Calculated properties

HfSb<sub>2</sub> in P4/nmm by r²SCAN => mass density 9.64 g/cm³, ΔE vs. competing phases 69 meV per atom, cohesive energy 4.22 eV atom⁻¹, DOS at the Fermi level 0.37 per eV per atom
SrBaSeS in R3m by HSE06 => theoretical band gap E<sub>g</sub> 3.00 eV
NbMgB<sub>4</sub> in Immm by r²SCAN => mass density 4.80 g/cm³, ΔE vs. competing phases 11 meV per atom, cohesive energy 6.00 eV atom⁻¹, DOS at the Fermi level 0.19 per eV per atom
MgTl<sub>2</sub>F<sub>4</sub> in I4/mmm by HSE06, on the structure from r2SCAN => ε<sub>∞</sub> (HSE06) 3.19
ScOCl in Pmmn by HSE06, on the structure from r2SCAN => ε<sub>∞</sub> (HSE06) 3.16
Tl3AsSe3 in R3m by r2SCAN+rVV10, averaged at 300 K => mean hole effective mass m<sub>h</sub>* 0.63 m0
Li2MoO4 in Pmn21 by DD-r2SCANH with spin-orbit coupling => theoretical band gap E<sub>g</sub> 8.05 eV
InCoRh<sub>2</sub> in Fm-3m by r²SCAN => enthalpy of formation -0.16 eV atom⁻¹